{"compound": "monoclinic HfO2(-111) hydroxylated to 2.3 bridged and 2.3 terminal OH groups/nm²", "system": "surface Hf atom (bonded to 6 O, and to O of the adsorbate; 1.5 Å below the adsorbate-free surface's top heavy atom; one of 2 alike) beside intact adsorbed Hf(OiPr)4, adsorbed at a surface density of 0.57 × 10¹⁴ per cm²", "method": "PBEsol ΔSCF on r²SCAN+rVV10 geometries", "remark": "its lab check passed, but had no case like this; less sure for a transition metal in a compound", "binding energy offset of the hafnium 4f7/2 photoemission peak from the substrate's own peak [eV]": 0.02}